DFT results

When Ti2(PO4)2(SO4) (Pc) is calculated with G0W0 from r²SCAN, the calculated smallest direct gap from G₀W₀, neglecting the electron–hole interaction is 5.37 eV.